Computed values

crystal; system; method; remark; result
an isolated pair of neutral Y and Xe atoms; lowest electronic state found, relative to the separate atoms; scalar-relativistic r2SCAN; not checked against measurements; interaction energy (3.75 Å apart) 0.021 eV
an isolated pair of neutral Si and Ar atoms; lowest electronic state found, relative to the separate atoms; scalar-relativistic CCSD(T); not checked against measurements; "interaction energy (1 Å apart) 80.17 eV; interaction energy (1.1 Å apart) 53.61 eV; interaction energy (1.2 Å apart) 35.43 eV; interaction energy (1.3 Å apart) 23.38 eV; interaction energy (1.4 Å apart) 15.51 eV; interaction energy (1.5 Å apart) 10.37 eV"
isolated neutral Mn–Zr diatomic system; lowest-energy state found, with respect to the isolated atoms; scalar-relativistic LDA; not checked against measurements; "interaction energy (0.25 Å apart) 10218.3 eV; interaction energy (0.3 Å apart) 6762.4 eV; interaction energy (0.35 Å apart) 4489.3 eV; interaction energy (0.4 Å apart) 3109.5 eV; interaction energy (0.45 Å apart) 2230.7 eV; interaction energy (0.5 Å apart) 1630.8 eV"
isolated neutral Sr–Pd diatomic system; lowest-energy state found, with respect to the isolated atoms; scalar-relativistic Hartree-Fock; not checked against measurements; "interaction energy (1.3 Å apart) 49.03 eV; interaction energy (1.4 Å apart) 31.33 eV; interaction energy (1.5 Å apart) 19.92 eV; interaction energy (1.6 Å apart) 12.57 eV; interaction energy (1.8 Å apart) 4.865 eV; interaction energy (2 Å apart) 1.724 eV"